According to r2SCAN+rVV10, a surface Hf atom (bonded to 6 O, and to O of the adsorbate; 3.2 Å below the adsorbate-free surface's top heavy atom) beside intact adsorbed tBuCOOH on amorphous HfO2 surface with OH at an areal density of 6.7 nm⁻² (0.84 nm⁻² coverage) (remark: one small patch, and a learned potential made the glass; at best metastable, as a reacted form is lower) has a shortest bond length Hf-O of 2.02 Å, a longest bond length Hf-O of 2.25 Å and a bond length Hf-O (to the adsorbate) of 2.28 Å.